Simulation summary

dissociation of adsorbed SiClN(C(CH3)(NCH(CH3)2))(CH(CH3)2) into adsorbed iPr-amd and adsorbed SiCl on Ni/Si-terminated NiSi(111), iPr-amd: N,N'-diisopropylacetamidinate | RPBE//rev-vdW-DF2 (remark: the surface itself rearranges) | activation energy (E_a) relative to the adsorbed reactant state 0.73 eV
reaction tmeda* → CH3N(CH2)CH2CH2N(CH3)CH3* + H* on Si-terminated CoSi2(111), tmeda: tetramethylethylenediamine | RPBE//rev-vdW-DF2 | activation energy (E_a) relative to the adsorbed reactant state 1.37 eV | E_TS − E(gas-phase reactant) 1.42 eV